DFT results

- clean (110) facet of Ta, MoCl5 adsorbed, supercell area of 1.23 nm²: r2SCAN+rVV10 (remark: a lower, reacted state exists) shortest Mo–Ta distance between the molecule and the surface (Mo in the molecule, Ta in the surface) 2.63 angstrom